Calculated properties

When sulvanite Cu3NbS4 (P-43m, cubic) is calculated with r2SCAN+rVV10, the shear elastic modulus is 29 GPa and the tensile modulus is 71 GPa.
We ran r2SCAN+rVV10 on RbSc12In11Ta4Se36 (P-6m2, hexagonal) and found that its density ρ is 5.13 g/cm³, its signed distance to the hull of all other phases (positive above) is 116 meV per atom and its atomization energy per atom is 4.54 eV per atom.
We ran r2SCAN+rVV10 on La2Ti3O9 (C2/m, monoclinic) and found that its shear elastic modulus is 99 GPa and its tensile modulus is 255 GPa.
We ran HSE on In14WN16 (Pmn21) and found that its calculated E_gap is 1.09 eV.
We ran r²SCAN on a neutral Cd vacancy (V_{Cd}) in Ca2Cd15Al2Si6O32 (P-1, triclinic) (Cd-rich limit) and found that its E_form is 4.52 eV.
We ran r2SCANh on CaGa25SnAs27 (R3m) and found that its density ρ is 5.20 g/cm³ and its signed distance to the hull of all other phases (positive above) is 41 meV per atom.
When trirutile-type Al2TeO6 is calculated with r2SCAN+rVV10, the magnetic moment is 0.00 Bohr magnetons per atom.
When KRuIr3As4 (Pma2, orthorhombic) is calculated with r²SCAN, the density ρ is 7.63 g/cm³, the signed distance to the hull of all other phases (positive above) is 66 meV per atom, the atomization energy per atom is 4.88 eV per atom and the density of states at the Fermi level is 0.13 per eV per atom.
When Ba3Y2O6 (I4/mmm, tetragonal) is calculated with r²SCAN, the formation energy per atom is -3.24 eV per atom.
When Heusler Co2NbGa (elements: metals) is calculated with r²SCAN, the energy cost of the most favourable interchange of two atoms of different species is 2.20 eV.
We ran r2SCAN+rVV10 on Zn2ScTe4 (C2/m, monoclinic) and found that its calculated E_gap is 0.00 eV.
We ran r²SCAN on Cr3Mo2O12 (Pbcn, orthorhombic) and found that its shear elastic modulus is 36 GPa and its tensile modulus is 84 GPa.